DFT results

Formula; Space group; Case; experiment; Method; Remark; Result
tetragonal XeF4; I4/m, no. 87; 4 GPa; XeF4 (monoclinic, P21/c) at ambient pressure: density 4.04 g/cm³ (single crystal, from unit cell); r²SCAN+D3(BJ); -; "unit-cell edge length a 5.266 Å; lattice parameter c 4.857 Å; calculated density 5.111 g/cm³; mean nearest-neighbor separation 1.960 Å"
trigonal Na2LiFeH6; P-3m1, no. 164; 120° spin spiral; -; GGA-PBEsol; -; magnetic moment per atom 0.00 μ_B/atom
monoclinic Pb2CuWO6; C2/m, no. 12; -; -; PBEsol+DMFT; -; "largest lasting magnetic moment of any d shell in the paramagnetic regime 0.904 μ_B; largest instantaneous d-shell magnetic moment 0.967 μ_B"
Cd2Hg4S5Se; P3m1; -; -; Stillinger-Weber (force field); -; bulk modulus 64 GPa
bcc Zr; -; -; -; HSE06; -; "density of states within about 0.2 eV of the Fermi energy 1.533 states/eV per atom; ⟨v_F⟩ 4.660 10⁵ m/s"
TiTaCoSi2; I-4m2; -; -; GGA-PBEsol; -; "density of states within about 0.2 eV of the Fermi energy 0.877 states/eV per atom; spin polarization P close to the Fermi level 10.83 %; maximum local spin moment 1.000 μ_B"
tetragonal MnNiZn6; I4/mmm, no. 139; 6 GPa; -; MGGAC; -; "density of states within about 0.4 eV of the Fermi energy 0.315 states/eV per atom; maximum local spin moment 3.369 μ_B"
tetragonal MgAu8; I4/mmm, no. 139; -; -; MACE-MPA-0 (machine-learned potential); -; E_f -0.18 eV/atom
rhombohedral MoPdGe2Si2; R-3m, no. 166; -; -; r²SCAN; -; E_f 0.08 eV/atom
tetragonal RuPtCoAl3; P4mm, no. 99; -3% biaxial strain parallel to (001); -; GGA-PBEsol; -; "density of states within about 0.2 eV of the Fermi energy 0.426 states/eV per atom; spin polarization P close to the Fermi level 11.77 %; maximum local spin moment 0.226 μ_B; energy relative to the unstrained structure 26.25 meV atom⁻¹; average in-plane normal stress (+ tensile, − compressive) -10.68 GPa"
rhombohedral In6GaP7; R3, no. 146; -; -; TASK; -; calculated E_g (direct) 1.871 eV
hexagonal Y3CoGaS7; P63, no. 173; ferromagnetic order; -; GGA-PBEsol; -; maximum local spin moment 0.773 μ_B
tetragonal rutile VO2; -; [001]–[100] shear strain: +4.5%; -; PBEsol+U; -; magnetic moment per atom 0.33 μ_B/atom
orthorhombic Al6P4SbAs; C222, no. 21; -; -; rSCAN; doubtful; electron effective mass 0.32 mₑ
orthorhombic Co5Pt6; Immm, no. 71; -; -; r²SCAN+rVV10; -; calculated E_g 0.00 eV
trigonal ordered In0.5Sc0.5BN2; P3m1, no. 156; -; -; GGA-PBEsol; -; electron effective mass 0.41 mₑ